DFT results

HoB12 (Fm-3m); r2SCAN; twice the first moment of the Eliashberg function α²F(ω) in r2SCAN 1091 meV²; logarithmic average phonon frequency ω_log in r2SCAN 40.0 meV
ScZr2N3 (P6_3mc); r2SCAN; twice the first moment of the Eliashberg function α²F(ω) in r2SCAN 519 meV²; logarithmic average phonon frequency ω_log in r2SCAN 39.1 meV
Hf6MoZn5 (Cmmm); r2SCAN; twice the first moment of the Eliashberg function α²F(ω) in r2SCAN 80 meV²; logarithmic average phonon frequency ω_log in r2SCAN 12.4 meV
NiPd3Si4 (P21/m); r2SCAN; twice the first moment of the Eliashberg function α²F(ω) in r2SCAN 188 meV²; logarithmic average phonon frequency ω_log in r2SCAN 18.0 meV
TmMgGa (P-62m); r2SCAN; twice the first moment of the Eliashberg function α²F(ω) in r2SCAN 25 meV²; logarithmic average phonon frequency ω_log in r2SCAN 13.2 meV
Sc6As5Se (C2/m); r2SCAN; twice the first moment of the Eliashberg function α²F(ω) in r2SCAN 95 meV²; logarithmic average phonon frequency ω_log in r2SCAN 24.2 meV
Sc5TiN6 (C2/m); r2SCAN; twice the first moment of the Eliashberg function α²F(ω) in r2SCAN 667 meV²; logarithmic average phonon frequency ω_log in r2SCAN 45.4 meV
Ti4GeSi3 (P21/m); r2SCAN; twice the first moment of the Eliashberg function α²F(ω) in r2SCAN 128 meV²; logarithmic average phonon frequency ω_log in r2SCAN 28.1 meV
NdTh4As5 (I4/m); r2SCAN; twice the first moment of the Eliashberg function α²F(ω) in r2SCAN 71 meV²; logarithmic average phonon frequency ω_log in r2SCAN 13.4 meV
Ti4GaN2 (Cmcm); r2SCAN; twice the first moment of the Eliashberg function α²F(ω) in r2SCAN 447 meV²; logarithmic average phonon frequency ω_log in r2SCAN 29.6 meV
Ti4BN2 (Cmcm); r2SCAN; twice the first moment of the Eliashberg function α²F(ω) in r2SCAN 605 meV²; logarithmically averaged phonon energy ħω_log 35.3 meV